First-principles data

| compound | space group | system | method | remark | surface formation energy [J/m2] | measured |
|---|---|---|---|---|---|---|
| (110) Zr3NbPd2 surface | P4/mmm | 9.5 Å film | DFT (LDA) | doubtful: it includes the strain energy of another functional's geometry | 2.0 | - |
| (110) Rh8Cu surface | I4/mmm | 22.6 Å film | DFT-HSE06 | doubtful: it includes the strain energy of another functional's geometry | 2.5 | - |
| (100) Au3Ag8 surface | C2/m | 8.7 Å film | DFT-r2SCAN | - | 1.1 | - |
| CaO | P63/mmc | (10-10) surface, 10.3 Å film | DFT-HSE06 | - | 0.8 | CaO (Fm-3m): mean surface energy = 1.31 J/m² (heat of solution) |
| Nb2IrAl3 | P63/mmc | (10-10) surface, 4.5 Å film | DFT-r2SCAN | - | 2.1 | - |
| (010) TaIr5 surface | Cmmm | 5.8 Å film | DFT-HSE06 | doubtful: it includes the strain energy of another functional's geometry | 3.0 | - |
| TiTaIr2 | P4/mmm | (110) surface, 8.2 Å film | DFT-HSE06 | doubtful: it includes the strain energy of another functional's geometry | 2.9 | - |
| (100) Ta2AlO6 surface | P4_2/mnm | 4.6 Å film | DFT-PBEsol | - | 1.3 | - |
| (110) Li8Pb3 surface | C2/m | 12.1 Å film | r2SCAN+rVV10+SOC | - | 0.8 | - |
| (100) TlInSe surface | C2/m | 21.6 Å film | DFT (LDA) | doubtful: it includes the strain energy of another functional's geometry | 0.4 | - |
| (110) Hf2Nb2CN3 surface | P2/m | 13.3 Å film | DFT-r2SCAN | - | 2.2 | - |
| (110) VWMoRu surface | F-43m | 10.8 Å film | DFT (LDA) | doubtful: it includes the strain energy of another functional's geometry | 3.1 | - |